{"formula": "Pt7Ni2", "sg": "P-31m", "case": "at 2.5 gigapascals", "xc": "hybrid DFT (HSE06)", "electronic density of states near the Fermi level (within about 0.2 eV) [states/eV per atom]": 0.504, "near-EF spin polarization [%]": -6.29, "maximum atom-resolved spin moment [μB]": 1.482}
{"formula": "Li2Se", "sg": "Fdd2", "xc": "DFT (PBEsol)", "lowest zone-center optical phonon frequency (negative if imaginary) [cm-1]": 46.96, "relative permittivity εr (electronic contribution, averaged over directions)": 4.938, "n∞ (orientational average)": 2.222}
{"formula": "CoRhF6", "sg": "R-3", "xc": "DFT (PBEsol)", "transverse sound velocity vt of the polycrystalline aggregate [km s⁻¹]": 2.706, "elastic Debye temperature θD [K]": 388.1}
{"formula": "Ti2NbAl3", "sg": "P-6m2", "xc": "DFT (PBEsol)", "electronic density of states near the Fermi level (within about 0.2 eV) [states/eV per atom]": 1.102, "direction-averaged ωp [eV]": 4.247, "in-plane Drude plasma frequency [eV]": 4.933, "ωp ∥ c [eV]": 2.332, "(ρλ)_avg over directions [10⁻¹⁶ Ω m²]": 9.134, "in-plane ρ0 × λ (⊥ c) [10⁻¹⁶ Ω m²]": 7.022}